rev-vdW-DF2//r2SCAN+rVV10 gives the reaction GaBr2* + F* + SiBr4(g) → GaBr3* + SiFBr3(g) at a top Ga atom (originally bonded to 6 F) on hexacoordinate site on the (011̄2) face of GaF₃ (surface area of 2.01 nm² per cell) (remark: not checked against measurements; a state may be metastable) a reaction energy of the ligand's uptake of 0.05 eV.
rev-vdW-DF2//r2SCAN+rVV10 gives the reaction Zr(N2H4)* + N2H4(g) → Zr(N2H4)2* at a top Zr atom (originally bonded to 6 F; already out on the surface, 6.4 Å from its lattice site) on fluorinated m-ZrO₂(1̄11) with 18.0 F/nm² (rebuilt surface, 1.33 nm² simulation cell) (remark: not checked against measurements; a state may be metastable; includes a rearrangement of the surface; the surface has many rebuilt forms, and lower ones may exist; the surface is metastable, as it has a lower form) a reaction energy of the ligand's uptake of -1.83 eV.
HSE06-D3(BJ)//r2SCAN+rVV10 gives the reaction Al(HCOO)* + F* + HCOOH(g) → Al(HCOO)2* + HF(g) at a top Al atom (originally bonded to 3 F and 3 O) on surface-fluorinated α-Al₂O₃(0001), 10.2 F nm⁻² (rebuilt surface, 1.37 nm² simulation cell) (remark: not checked against measurements; the surface has many rebuilt forms, and lower ones may exist) a reaction energy of the ligand's uptake of -0.32 eV.
rev-vdW-DF2//r2SCAN+rVV10 gives the reaction Sn* + F* + CH3SH(g) → Sn(SCH3)* + HF(g) at a top Sn atom (originally bonded to 5 O and 1 F) on fluorinated (110) surface of rutile SnO₂ bearing 9.3 F atoms per nm² (surface area of 1.29 nm² per cell) (remark: not checked against measurements; a structure isn't fully relaxed; its electronic state is in doubt; sensitive to the slab's thickness) a reaction energy of the ligand's uptake of -0.32 eV.
HSE06-D3(BJ)//r2SCAN+rVV10 predicts that the reaction Al* + TMEDA(g) → Al(TMEDA)* (TMEDA = tetramethylethylenediamine) at a top Al atom (originally bonded to 5 F) on α-AlF₃(112̄0) (surface area of 1.39 nm² per cell) (remark: not checked against measurements) has a reaction energy of the ligand's uptake of -2.89 eV.
RPBE//r2SCAN+rVV10 gives the reaction Zn(acac)* + F* + Sn(acac)2(g) → Zn(acac)2* + SnF(acac)(g) at a top Zn atom (originally bonded to 5 F) on ZnF2(101) (1.32 nm² cell) (remark: not checked against measurements; a state may be metastable) a reaction energy of the ligand's uptake of 0.49 eV.
HSE06-D3(BJ)//r2SCAN+rVV10 gives the reaction Ni* + Cl* + HBr(g) → NiBr* + HCl(g) at the added Ni atom (originally bonded to 4 Cl) on NiCl₂(101̄4) with an extra NiCl₂ formula unit (surface area of 1.44 nm² per cell) (remark: not checked against measurements) a reaction energy of the ligand's uptake of -0.18 eV.
RPBE//r2SCAN+rVV10 predicts that the reaction Zn(py)* + pyridine(g) → Zn(py)2* (py = pyridine) at a top Zn atom (originally bonded to 4 Cl) on exposed (100) plane of delta-phase ZnCl₂ (surface area of 1.82 nm² per cell) (remark: not checked against measurements) has a reaction energy of the ligand's uptake of 0.33 eV.